Calculated properties

When Ag incorporated on the Ti sublattice (Ag_Ti) in tetragonal strontium titanate (charge -2, spin 1/2, about Ci symmetry, nucleus: Sr with 12 O at 2.54 to 3.13 Å, 3.41 Å from the atom with the most spin, mean of 4 alike) is calculated with DD-PBE0 on HSE06 geometries (remark: some of the distortion may be the host's own; the isotropic part lacks core polarization), the isotropic ⁸⁷Sr hyperfine coupling a is 0.51 MHz and the axial ⁸⁷Sr hyperfine coupling b (A∥ = a + 2b) is -0.03 MHz.